Si-Ge oxidation in Si(GeH₃)₂(OH)-GeH₃ (cluster model for SiGe) by peroxyethanoic acid with added HF, aqueous (3 extra waters included explicitly, relative to the preassociated etchant at 1 M, multistep oxidation path) was studied in B3LYP-D4/C-PCM (remark: this method missed its lab check; ωB97M-V's barriers for Ge and SiGe are far above those from measured etch rates), where its Gibbs energy rise at 25 °C (between the two points that set ωB97M-V's barrier) equals 73.0 kJ/mol.

The band of the O-H stretch of OH bonded to two Al (one mode per cell) at the reacting site after the step O-H* + RuCp2 → O-Ru(C5H5)* + CpH on hydroxyl-terminated α-Al₂O₃(0001) (15.3 μ-OH/nm²) (supercell cross-section 1.4 nm²) was studied in PBEsol (remark: not checked against measurements; the product may have lower forms), where its infrared intensity (per cell, field normal to the surface) equals 6.4 km/mol.

The reaction W(CO)6 → W(CO)5* + CO* (dissociative adsorption) on pristine Ir(111) surface (periodic surface cell, 1.02 nm²) was studied in r2SCAN+rVV10 (remark: not checked against measurements), where its reaction energy (from the separated reactants to the product, at the best site found) equals -4.11 eV.

the product complex of the gas-phase protolysis Al(CH3CH(CH3)O)(CH3)2 + HBr → Al(CH3)2Br + CH3CH(CH3)OH (2S+1 = 1) was studied in ωB97X-D3(BJ), where its Al-O distance (bond that the reaction breaks) equals 1.95 Å, its Al-O Mayer bond order (bond that the reaction breaks) equals 0.49, its H-Br distance (bond that the reaction breaks) equals 3.62 Å, its H-Br Mayer bond order (bond that the reaction breaks) equals 0.00, its Al-Br distance (bond that the reaction forms) equals 2.33 Å and its Al-Br Mayer bond order (bond that the reaction forms) equals 0.96.

Within transition-state theory on RPBE//r2SCAN+rVV10, the reaction Ge-H* + WF6 → Ge-F* + WHF5 (ligand's swap with surface hydrogen) on H-covered Ge(100)-(2×1) at 1 ML (one H per dimer atom) (periodic surface cell, 1.28 nm²) (remark: not checked against measurements; a higher saddle may lie on the way) is found to have a log10 of the rate of crossing the barrier in s⁻¹ (from the gas at 1 Torr, per free site, 100 °C) of -19.6, a log10 of the rate of crossing the barrier in s⁻¹ (from the gas at 1 Torr, per free site, 200 °C) of -15.2, a log10 of the rate of crossing the barrier in s⁻¹ (from the gas at 1 Torr, per free site, 300 °C) of -12.3 and a log10 of the rate of crossing the barrier in s⁻¹ (from the gas at 1 Torr, per free site, 400 °C) of -10.2.

a Si vacancy near the SiO₂/Si₀.₇₅Ge₀.₂₅(110) interface (Si₀.₇₅Ge₀.₂₅ strained to Si) (8.5 Å deep in Si₀.₇₅Ge₀.₂₅ from interface 2, site coordinated by 1 Ge and 3 Si) was studied in TASK (remark: one site in one model; a nearby site is lower; a lower state of another sort isn't counted; the same calculation in HSE06 missed its lab check), where its effective correlation energy U (charge 0) equals 0.90 eV and its effective correlation energy U (charge -1) equals 0.35 eV.

Within r2SCAN, an In atom (with a share of the trapped electrons; neighbours O at 2.18, 2.21, 2.22 and 2.35 Å; nearest metal Zn at 2.65 Å; 1.7 Å from the defect) at an O vacancy (charge 0; the missing O was bonded to 2 In and 2 Zn; nearest metals In at 1.7 Å, Zn at 2.1 Å, Zn at 2.4 Å, In at 2.6 Å and Zn at 3.2 Å) in amorphous In-Zn-O with In:Zn = 1:2 (remark: not checked against measurements; a learned potential made the glass; it may ionize in a larger cell; with the core hole its sign may differ) is found to have an initial-state In 1s binding-energy shift (relative to its element's mean in the defect-free film) of 0.31 eV and an initial-state In 1s binding-energy shift (relative to the same atom without the defect) of 0.17 eV.

Within ωB97X-D3(BJ), the pre-reactive complex for the protonolysis reaction WO(CH₃O)₂F₂ + CH₃OH → WO(CH₃O)₃F + HF in the gas phase (2S+1 = 1) is found to have a H-F distance (bond that the reaction forms) of 2.27 Å and a H-F Mayer bond order (bond that the reaction forms) of 0.00.

Within RPBE//r2SCAN+rVV10, the etch step (*N)2(*NH)Si(SH) + HF(g) + H2O(g) → (*N)2(*NH)SiF + H2O(g) + H2S(g) (HF replacing SH, with H2O as the proton's relay) on NH₂/NH-terminated β-Si₃N₄(0001) (6.0 NH₂/nm², 6.0 NH/nm²) (supercell cross-section 1.50 nm²) (remark: not checked against measurements) is found to have a co-adsorption energy of both molecules before reaction (negative if bound) of -0.62 eV.

the aqueous reaction of HF with ZrF₃-NH₂ (a model cluster for the oxidised surface of zirconium nitride) that breaks the Zr–N bond (1 M etchant, 3 more waters treated explicitly, bond from the metal to the incoming group forms first) was studied in r2SCAN-D4/SMD//B3LYP-D4 (remark: this method missed its lab check; includes the metal's uptake of water; the metal may hold too few waters), where its Gibbs energy of the reactant complex relative to the separated reactants (25 °C) equals -145.1 kJ/mol, its Gibbs energy of the first transition state relative to the separated reactants (Zr-F forms and H transfer, 25 °C) equals -107.4 kJ/mol, its Gibbs energy of the intermediate relative to the separated reactants (with the bond whole and a new group other than water on the metal, 25 °C) equals -177.0 kJ/mol, its Gibbs energy of the second transition state relative to the separated reactants (Zr-N breaks, 25 °C) equals -137.1 kJ/mol and its Gibbs energy of the product complex relative to the separated reactants (25 °C) equals -186.3 kJ/mol.

Within r2SCAN+rVV10, the removal of one surface atom as NH3(g) on GaN(0001), with NH2 on three in four of the top Ga atoms and NH3 on the rest, after adsorbing 7.6 HCl per nm² (1.05 nm² cell) (remark: not checked against measurements; a rebuilt layer, which a real surface needn't reach; an upper bound; the polar slab has an unscreened field) is found to have a removal energy (at the easiest site found, with any ligands taken from the surface) of 1.08 eV.

the reaction Ru(tmm)(CO)3* → Ru(tmm)(CO)2* + CO* on Ru(10-15) precovered with 8.9 CO per nm² (1.69 nm² cell, tmm: trimethylenemethane) was studied in harmonic transition-state theory on r2SCAN+rVV10//rev-vdW-DF2 (remark: the same calculation in rev-vdW-DF2 missed its lab check on clean surfaces' barriers; an adsorbed state may be short-lived; may be too fast, as any rise to the separated fragments isn't counted), where its log10 of the forward rate constant in s⁻¹ (200 °C) equals 11.8, its log10 of the forward rate constant in s⁻¹ (300 °C) equals 11.9 and its log10 of the forward rate constant in s⁻¹ (400 °C) equals 12.0.

Within optB88-vdW//rev-vdW-DF2, the reaction CH3CH(CH3)NH* → CH3CH(CH3)N* + H* on Co/Si-terminated CoSi2(110) (remark: the same calculation in rev-vdW-DF2 missed its lab check) is found to have an activation barrier from the adsorbed reactant of 1.14 eV.

Within rev-vdW-DF2//r2SCAN+rVV10, the reaction Ga(OCH3)3* → Ga(OCH3)3(g) at the added Ga atom (originally bonded to 6 F) on GaF₃(01-12) carrying one additional GaF₃ formula unit (2.01 nm^2 surface supercell) (remark: not checked against measurements) is found to have a desorption energy of the etch product of 3.68 eV.

An O atom (neighbours Ga at 1.93 Å (which has 6 O), Ga at 2.02 Å (5 O), In at 2.22 Å (6 O), In at 2.23 Å (6 O); 3.0 Å from the defect) at an O vacancy (charge +2; the missing O was bonded to 2 In and 1 Ga; nearest metals Ga at 2.0 Å, In at 2.2 Å, In at 2.6 Å, In at 3.0 Å and Ga at 3.4 Å) in amorphous In-Ga-O with In:Ga = 2:1 was studied in LAK ΔSCF on r2SCAN geometries (remark: not checked against measurements; a learned potential made the glass; without the cell's charged background, about 0.2 eV higher per unit of positive charge), where its core-level O 1s binding-energy shift (relative to its element's mean in the defect-free film) equals -0.06 eV.

The Y-Y pair (Y(La)–Y(La)) in A-type lanthana (charge +1, spin 1/2, about Cs symmetry, nucleus: O with 1 O at 2.36 Å, 2 Y at 2.56 Å and 4 La at 2.64 to 3.08 Å, with the most spin) was studied in PBEsol on HSE06 geometries, where its isotropic ¹⁷O hyperfine coupling a equals -35.9 MHz, its axial ¹⁷O hyperfine coupling b (A∥ = a + 2b) equals -73.1 MHz, its quadrupole coupling eQVzz/h of ¹⁷O equals -8.21 MHz and its net spin on the atom (in its Voronoi cell) equals 0.509 electrons.

Within r2SCAN, substitutional Hf on the Zn site (Hf(Zn)) in magnesium zinc selenide (MgZn₃Se₄) [P-43m] (chemically ordered alloy) (remark: the spin is unsure) is found to have a unpaired electrons (charge +2) of 0.0, a unpaired electrons (charge +1) of 1, a unpaired electrons (charge 0) of 0.0 and a local moment on the Hf atom (charge +1, in its PAW sphere) of 0.61 μB.

Y on Nb's site in amorphous NbN (mean over sites) was studied in r2SCAN (remark: not checked against measurements; a learned potential made the glass), where its substitution energy (against bulk Y and bulk Nb) equals -0.58 eV.

Within ωB97M-V//r2SCAN+rVV10, the reaction Zr* + F* + SiBr4(g) → ZrBr* + SiFBr3(g) at a top Zr atom (originally bonded to 6 F) on amorphous ZrF₄ (a-ZrF₄) (1.39 nm^2 surface supercell) (remark: not checked against measurements; one site of one small amorphous model) is found to have a reaction energy of the ligand's uptake of -0.25 eV.

As on Cd's site in zinc-blende CdTe [F-43m] was studied in HSE06 (remark: a lower state may be missing), where its zero phonon line (hole capture at charge 0) equals 1.25 eV, its relaxation energy (hole capture at charge 0) equals 0.79 eV, its mean phonon energy (hole capture at charge 0) equals 11 meV, its lower bound on the Huang Rhys factor (hole capture at charge 0) equals 70.6 and its classical barrier to nonradiative capture (hole capture at charge 0) equals 0.07 eV.

The band of the O-H stretch of OH bonded to Hf and Si (one mode per cell) at the reacting site after the step O-Hf(OMe)3* + H2O → O-Hf(OH)(OMe)2* + MeOH (earlier: Hf(OMe)4 monomer binds at O-H and loses OMe as MeOH) on α-cristobalite SiO₂(101) with a single-silanol density of 4.9 nm⁻² (supercell cross-section 1.6 nm²) was studied in r2SCAN+rVV10 (remark: such values missed their lab check in r2SCAN+rVV10; the product may have lower forms), where its harmonic wavenumber equals 3695 cm-1, its anharmonic wavenumber (Morse estimate) equals 3504 cm-1 and its harmonic wavenumber with D in place of H equals 2690 cm-1.

Within PBEsol on HSE06 geometries, substitutional Ni on the Hf site (Ni(Hf)) in hafnium orthosilicate [I4₁/amd] (charge -2, spin 1, about C2v symmetry, nucleus: Si with 4 O at 1.61 to 1.64 Å, 3.45 Å from the atom with the most spin, mean of 2 alike) is found to have a net spin on the atom (in its Voronoi cell) of 0.003 electrons.

Sc,Cl-codoped polar orthorhombic Hf₀.₅Zr₀.₅O₂ (Pca2₁) with Sc on 6.25% of cation sites and Cl on 3.12% of anion sites (cell and ions relaxed to zero stress, single Hf₁₅Zr₁₅Sc₂O₆₂Cl₂ SQS cell) was studied in r2SCAN (remark: not checked against measurements), where its lattice constant a equals 5.294 Å, its lattice constant b equals 5.077 Å and its lattice constant c equals 5.105 Å.

Within r2SCAN, an O atom (bonded to 3 In; 2.93 Å from the defect) at an O vacancy (charge 0; the missing O was bonded to 3 In; nearest metals In at 1.6 Å, In at 2.0 Å, In at 2.4 Å, Zn at 3.1 Å and In at 3.5 Å) in amorphous In-Zn-O with In:Zn = 2:1 (remark: not checked against measurements; a learned potential made the glass; with the core hole its sign may differ) is found to have an initial-state O 1s binding-energy shift (relative to its element's mean in the defect-free film) of 0.32 eV and an initial-state O 1s binding-energy shift (relative to the same atom without the defect) of 0.21 eV.